Computed values

crystal & system & functional & Wiberg index of the magnesium–ammine bond & Mg–OH2 Wiberg bond index \\
\hline
dication [Mg(NH3)(H2O)5]²⁺ in water & singlet state, octahedral geometry & ωB97M-V/SMD//B3LYP-D4 with no outer waters & 0.12 & 0.09 \\